At the LDA level, the (11-20) facet of InGaMgO4 (indium gallium magnesium oxide) (R3m, rhombohedral) (6.6 Å film) shows a surface formation energy of 1.39 J/m2.
According to PBE, the (110) facet of Au-In-Sn compound AuInSn (I4mm, tetragonal) (9.3 Å film) has an average nearest-neighbor distance of 2.859 Å, an extent of the slab's atomic coordinates along the surface normal of 7.540 Å and a minimum interatomic distance of 2.835 Å.
At the SevenNet-0 (machine-learned potential) level, MgZnSi2O6 (R3, rhombohedral) shows a K0 of 178 GPa.
At the r2SCAN level, Ni2PAs(11-20) (P-6m2, hexagonal) (5.2 Å film) (remark: doubtful: it includes the strain energy of another functional's geometry) shows a surface formation energy of 1.21 J/m2.